Computed values

Q: What does DFT (PBEsol) give for the band of the antisymmetric C-H stretch of CH3 bonded to N (the higher in wavenumber of 2 such; 6 modes per cell) at the reacting site after the step La-O-H* + Hf(NMe2)4 → La-O-Hf(NMe2)3* + HNMe2 (earlier: LaCp3 binds at O-H and loses Cp as CpH, then H2O replaces the grafted group's Cp with OH, releasing CpH (twice)) on hydroxylated α-cristobalite SiO2(101) (single silanols, 4.9 OH/nm²) (1.6 nm² cell) (remark: not checked against measurements; another conformer than in r2SCAN+rVV10; other bonds also changed, which the equation doesn't show; the product may have lower forms; rough, from few k-points)?
A: The IR intensity per cell summed over both in-plane directions is 120 km/mol.

Q: What does DFT (PBEsol) give for the band of the Si-O stretch of OH bonded to Si (mixed with the motion of the slab's own bonds; 4 modes per cell) on 2×1-reconstructed (100) face of silicon with each row consisting of identically oriented OH–Si–Si–H dimers (1.2 nm² cell) (remark: not checked against measurements)?
A: The IR intensity per cell with the field normal to the surface is 250 km/mol.

Q: What does DFT (PBEsol) give for the band of the torsion of NH2 bonded to N (mixed with the skeletal bend at Mo bonded to four F and two N; one mode per cell) at the reacting site after the step N-MoF5* + N2H4 → N-MoF4(NHNH2)* + HF (earlier: MoF6 binds at N-H and loses F as HF; one surface proton had also moved) on β-Si3N4(0001) (NH2: 6.0 nm⁻², NH: 6.0 nm⁻²) (1.5 nm² cell) (remark: not checked against measurements; the product may have lower forms; less sure, as it couples to atoms that were held; rough, from few k-points)?
A: The IR intensity per cell summed over both in-plane directions is 16 km/mol.

Task: estimate the DFT (PBEsol) result for the band of the antisymmetric Hf-O stretch of OH bonded to two Hf (mixed with the bend of OH bonded to two Hf; symmetric Hf-O stretch of OH bonded to two Hf; 2 modes per cell) at the reacting site after the step O-H* + O-HfCl3* → (O)2HfCl2* + HCl (earlier: HfCl4 binds at O-H and loses Cl as HCl) on amorphous HfO2 with 6.7 OH/nm² (1.2 nm² cell) (remark: not checked against measurements; one small patch, and a learned potential made the glass; the product may have lower forms; less sure, as it couples to atoms that were held).
Answer: IR intensity per cell with the field normal to the surface 12 km/mol